Calculated properties

Formula, Symmetry, System, Method, Remark, Result, expt.
V₂NbSi, #40, +1% biaxial (100) strain at constant perpendicular cell length, HSE06, -, calculated Eg 0.0 eV, -
AgLiSiSSe₂, #4, -, r2SCAN, -, photon energy at which the absorption coefficient reaches 10 μm⁻¹ 2.858 eV; reflectance (589 nm) 21.20 %; real refractive index (589 nm) 2.707; k (589 nm) 0.000; real refractive index (193 nm) 2.231; k (193 nm) 1.343, -
YCo, Cmcm, -1% uniaxial strain along [100], WC, -, atomic volume 19 Å³/atom, -
InGaB2N4, I-42m, -, HSE06, -, cell parameter a 4.074 Å; unit cell dimension c 8.786 Å; density ρ 5.971 g/cm3; mean nearest-neighbour distance 1.743 Å, -
γ-Ta₂Ba₄O₉, #176, uniaxial strain ∥ [11̄00]: +1.2%, PBEsol, -, static dielectric constant ε0 18, -
Zn₄CuIr₃La₂, #115, cell parameters taken from La₂Ir₃CuAl₄, optPBE-vdW, -, calculated Eg 0.0 eV, -
Ir2VAl, Fm-3m, -, LDA, -, atomic volume 13 Å³/atom, -
Cd2Zn2SeTe3, P-4m2, -, r2SCAN, -, atomic volume 30 Å³/atom, -
GeBi₂S₂Te₂, #25, -, PET-OMat-S (machine-learned potential), -, softest optical mode frequency at q = 0 (negative if unstable) -137.5 cm-1, -
Hf4CoP, P4/mcc, on the lattice of Nb4CoP, r2SCAN, -, density of states N(E) averaged over approximately EF ± 0.4 eV 0.776 states/eV per atom, -
Pd₃FeB₄, #25, 120° spin spiral, PBEsol, -, total magnetic moment per atom 0.0 μB/atom, -
VLuPO, #51, cell parameters taken from LuVAsO, r2SCAN, -, mean nearest-neighbour distance 2.256 Å; mean bond length between the P site and its 7 nearest neighbours 2.847 Å, -
Sn₃Pb₄S₆Se, #8, -, r²SCAN+rVV10, doubtful: it includes the strain energy of another functional's geometry, E_form -0.6 eV atom⁻¹, -
CB₄Cl₆O, #160, at 0.5 gigapascals, MACE-MPA-0+D3(BJ) (machine-learned potential), doubtful: it relaxed to a cell whose proportions differ from the given one's by over 8%; without LO-TO splitting, highest optical phonon frequency at Γ 2130 cm-1, -
Co₃RbO₆, #12, (010)-plane biaxial strain: +2%, BEEF-vdW, -, calculated Eg 0.0 eV, -
Si₂CGe, #12, -, LAK, doubtful: a label or description may not fit the structure that was computed, density of states N(E) averaged over approximately EF ± 0.2 eV 0.223 states/eV per atom, -
Nb₂TaSe₆H₃, #9, -, rVV10, -, electron band mass 0.64 mₑ, -
SrFeAl2, P21/m, -, PET-OMat-S (machine-learned potential), -, bulk modulus 43 GPa, -
Sc₄NO₃, #221, -, SevenNet-l3i5 (machine-learned potential), -, atomic volume 11 Å³/atom, -
GaKBr₆, #1, uniaxial strain ∥ [001]: -2%, r2SCAN, -, cell parameter a 6.385 Å; cell length b 6.697 Å; unit cell dimension c 7.223 Å; density ρ 3.253 g/cm3; mean nearest-neighbour distance 2.496 Å; minimum first-shell distance around K 3.428 Å, -
Hg₂Pd₄Mg₃, #164, -, optB86b-vdW, doubtful: it includes the strain energy of another functional's geometry, E_form -0.5 eV atom⁻¹, -
rock-salt InN, Fm-3m, -, PET-OMat-S (machine-learned potential), -, Voigt–Reuss–Hill shear modulus 90.62 GPa; E_Hill 226.4 GPa; VRH Poisson's ratio 0.249; longitudinal sound speed in the polycrystalline material 5.762 km/s; transverse wave speed cT in a polycrystalline solid 3.331 km/s; Debye temperature (elastic) 467.0 K, "InN (P63mc): Debye temperature = 660 K (calorimetric, fit over narrow temperature range, heat capacity Debye fit)"
Sb₂S₃ (antimony trisulfide), #167, -, PBE0, -, photon energy at which the absorption coefficient reaches 10 μm⁻¹ 2.983 eV; reflectance (589 nm) 27.31 %; real refractive index (589 nm) 3.189; k (589 nm) 0.000; real refractive index (193 nm) 2.033; k (193 nm) 2.317, "Sb2S3 (amorphous): refractive index = 3.148 (at 633 nm, ellipsometry)"
CdNa₂Br₄, #65, -2.25% axial strain along [001] at fixed cross-section, HSE06, -, calculated Eg 4.4 eV, -
CrO (chromium(II) oxide), #131, -, r2SCAN, -, atomic volume 12 Å³/atom, -
GaNiPtIr, #129, -, HISS, doubtful: it relaxed to a cell whose proportions differ from the given one's by over 8%, total magnetic moment per atom 0.4 μB/atom, -
TiCoY₂O₆, #148, -, vdW-DF-cx, -, density of states N(E) averaged over approximately EF ± 0.2 eV 0.312 states/eV per atom; spin polarization ratio near the Fermi energy 99.59 %; largest atomic spin magnetic moment 0.860 Bohr magnetons, -
C₈H₉NSe, #2, (001)-plane biaxial strain: +1.5%, r²SCAN+D3(BJ), doubtful, directionally averaged hole effective mass (harmonic mean) 3.498 mₑ, -
InTa₂Se₂S₂, #44, -, r2SCAN, -, cell parameter a 3.426 Å; cell length b 16.06 Å; unit cell dimension c 5.884 Å; density ρ 7.168 g/cm3; mean nearest-neighbour distance 2.592 Å, -
orthorhombic chromium monoboride, -, -, HSE06, -, calculated Eg 0.0 eV, "band gap = 0 eV (orthorhombic, Bf type, metallic, no gap)"
C₂H₇N₃O₂, #2, (010)-plane biaxial strain: -2.4%, HSE06+D3, -, electron band mass 3.23 mₑ, -
In₂AlSe₃, #1, +3.6% axial strain along [010] at fixed cross-section, HSE06+D3, -, calculated Eg 1.5 eV, -